Computed values

According to AMSET (r²SCAN's bands fitted to HSE06's, with spin-orbit coupling), orthorhombic Be$_2$AsN$_3$ (Imm2) (temperature: 300, bands: hse06, carriers: holes, doping: 19) has a Fröhlich scattering rate for holes in the pristine material at room temperature of 6.7 per ps and a thermoelectric power from AMSET for 10¹⁹ holes/cm³ at room temperature of 411 μV K⁻¹.

According to AMSET without the carriers' screening of phonons (r²SCAN's bands fitted to HSE06's, with spin-orbit coupling), chalcopyrite GaInP$_2$ (I$\bar{4}$2d) (temperature: 300, bands: hse06, carriers: holes, doping: 19) has a Fröhlich scattering rate for holes in the pristine material at room temperature of 17.7 per ps and a thermoelectric power from AMSET for 10¹⁹ holes/cm³ at room temperature of 287 μV K⁻¹.